Computed values

Calculations on a (11-20)-oriented surface of Ti4SiC2S (space group #187) (thickness t = 6.2 Å) with r²SCAN+D3(BJ)-ATM yield a density of states within about 0.2 eV of the Fermi level of 0.648 states/eV per atom.

Calculations on a (11-20)-oriented surface of InHf4C2As (space group #187) (thickness t = 6.7 Å) with DFT-PBEsol yield a density of states within about 0.2 eV of the Fermi level of 0.558 states/eV per atom.

With DFT-HSE06, we obtain for a (10-10) film of PrCd2 (about 9 Å thick, with Pb for the outermost Cd) a density of states within about 0.2 eV of the Fermi level of 0.362 states/eV per atom, a spin polarisation near the Fermi level of 12.51 % and a largest spin moment on one atom of 2.209 μB.

With DFT-r2SCAN, we obtain for a (010)-oriented surface of PtSeTe (space group #11) (thickness t = 9.8 Å) (remark: doubtful) a density of states within about 0.2 eV of the Fermi level of 0.364 states/eV per atom.

Calculations on a (111)-oriented surface of Mg2Ca6O (space group #225) (thickness t = 5.8 Å) with DFT-PBEsol (remark: doubtful) yield a density of states within about 0.2 eV of the Fermi level of 1.085 states/eV per atom.

Calculations on a (10-10)-oriented surface of In3PdRu2Sc3 (space group #189) (thickness t = 19.8 Å) with DFT-r2SCAN yield a density of states within about 0.2 eV of the Fermi level of 0.683 states/eV per atom.

With DFT-HSE06, we obtain for a slab model of the (110) surface of AgZrHfMg (approx. thickness 9 Å, Zn instead of the outermost Ag) a density of states within about 0.2 eV of the Fermi level of 0.583 states/eV per atom.

Calculations on the (100) surface of RuCoSi2 (space group P21) (9.1 Å film) with DFT-PBEsol yield a density of states within about 0.2 eV of the Fermi level of 0.484 states/eV per atom and a largest spin moment on one atom of 0.000 μB.

With DFT-PBEsol, we obtain for a (110)-oriented surface of AlAg2Y (space group #225) (thickness t = 7.1 Å) a density of states within about 0.2 eV of the Fermi level of 0.598 states/eV per atom.

Calculations on a (010)-oriented surface of Mo2V (space group #63) (thickness t = 6.5 Å) with DFT-HSE06 (remark: doubtful: the k-mesh, or the interpolation on it, may be too coarse) yield a density of states within about 0.2 eV of the Fermi level of 0.777 states/eV per atom.

With SCAN+rVV10, we obtain for a (001)-oriented surface of AlGa5Mg6 (space group #71) (thickness t = 19.2 Å) (remark: doubtful) a density of states within about 0.2 eV of the Fermi level of 0.377 states/eV per atom.

Calculations on the (010) surface of TiNb2Mo6 (space group P-1) (13.3 Å film) with r²SCAN+SOC yield a density of states within about 0.2 eV of the Fermi level of 0.779 states/eV per atom.

Calculations on the (10-10) surface of La3Pd2CuIn3 (space group P-62m) (19.7 Å film) with DFT-r2SCAN yield a density of states within about 0.2 eV of the Fermi level of 0.680 states/eV per atom.

With DFT (LDA), we obtain for a slab model of the (010) surface of Al2Ru3Ti (t_film ≈ 13 Å, surface ∥ parent {110}_cubic, outermost Al → Ga) a density of states within about 0.2 eV of the Fermi level of 0.794 states/eV per atom.

With PBEsol+SOC, we obtain for the (100) surface of Tb2Ni2Sn (space group P4/mbm) (7.2 Å film) a density of states within about 0.2 eV of the Fermi level of 3.539 states/eV per atom, a largest spin moment on one atom of 5.748 μB and a largest orbital moment on one atom, in size of 1.926 μB.

Calculations on a (0001)-oriented surface of Au2PdMg4 (space group #166) (thickness t = 21.9 Å) with DFT-r2SCAN yield a density of states within about 0.2 eV of the Fermi level of 0.336 states/eV per atom.

Calculations on a (001)-oriented surface of AlAg (space group #59) (thickness t = 14.2 Å) with DFT-r2SCAN (remark: doubtful) yield a density of states within about 0.2 eV of the Fermi level of 0.357 states/eV per atom.

Calculations on a (110)-oriented surface of Al2FeSc (space group #123) (thickness t = 4.1 Å) with DFT-r2SCAN yield a density of states within about 0.2 eV of the Fermi level of 0.659 states/eV per atom and a largest spin moment on one atom of 2.584 μB.

Calculations on AlPd4Sc5 (space group #123) with r²SCAN+SOC yield a density of states within about 0.2 eV of the Fermi level of 0.580 states/eV per atom.

Calculations on Cu2RhMg3 (space group #164) with DFT-PBEsol yield a density of states within about 0.2 eV of the Fermi level of 0.391 states/eV per atom.

Calculations on a (110)-oriented surface of PtVHf2 (space group #123) (thickness t = 4.6 Å) with DFT-r2SCAN yield a density of states within about 0.2 eV of the Fermi level of 1.115 states/eV per atom.

With DFT-PBEsol, we obtain for a (10-10)-oriented surface of Sc2Se (space group #194) (thickness t = 9.2 Å) a density of states within about 0.2 eV of the Fermi level of 1.194 states/eV per atom.

Calculations on a slab model of the (10-10) surface of AlGa2Zr6 (roughly 13 angstroms thick, using the ordered phase's crystallographic axes, outermost gallium atoms replaced by indium) with N12 yield a density of states within about 0.2 eV of the Fermi level of 1.354 states/eV per atom.

Calculations on a (100)-oriented surface of Ni4PdFe (space group #12) (thickness t = 3.8 Å) with DFT-HSE06 yield a density of states within about 0.2 eV of the Fermi level of 0.287 states/eV per atom, a spin polarisation near the Fermi level of -22.04 % and a largest spin moment on one atom of 3.359 μB.

Calculations on Mo3TaTi (space group #42) with DFT-PBEsol yield a density of states within about 0.2 eV of the Fermi level of 0.904 states/eV per atom, a shear modulus (Hill average) of 81.44 GPa, a Young's modulus (Hill average) of 217.9 GPa, a Poisson's ratio (Hill average) of 0.338, a longitudinal speed of sound in a polycrystal of 5.535 km/s and a transverse speed of sound in a polycrystal of 2.738 km/s.

Calculations on a (101)-oriented surface of CuAg9 (space group #83) (thickness t = 6.8 Å) with rev-vdW-DF2 (remark: doubtful: the k-mesh, or the interpolation on it, may be too coarse) yield a density of states within about 0.2 eV of the Fermi level of 0.268 states/eV per atom.

Calculations on a (100)-oriented surface of CoLaAs2 (space group #129) (thickness t = 11.7 Å) with DFT-r2SCAN (remark: doubtful: the cells may be in different spin or electronic states, so their differences needn't come from the stated change) yield a density of states within about 0.2 eV of the Fermi level of 0.382 states/eV per atom, a spin polarisation near the Fermi level of -16.63 % and a largest spin moment on one atom of 1.536 μB.

Calculations on a (11-20)-oriented surface of Ga4PdRh2Y (space group #166) (thickness t = 6.3 Å) with DFT-r2SCAN yield a density of states within about 0.2 eV of the Fermi level of 0.527 states/eV per atom.

With optPBE-vdW, we obtain for a (101)-oriented surface of GaTi3N (space group #127) (thickness t = 13.5 Å) a density of states within about 0.2 eV of the Fermi level of 0.922 states/eV per atom.

Calculations on Al4N2PAs (space group #156) with DFT (LDA) yield a density of states within about 0.2 eV of the Fermi level of 0.048 states/eV per atom.

With DFT-r2SCAN, we obtain for a (001)-oriented surface of W2Ta (space group #12) (thickness t = 6.1 Å) a density of states within about 0.2 eV of the Fermi level of 0.718 states/eV per atom.

With DFT-HSE06, we obtain for a (100)-oriented surface of GaAg2SrSi (space group #107) (thickness t = 8.9 Å) a density of states within about 0.2 eV of the Fermi level of 0.248 states/eV per atom.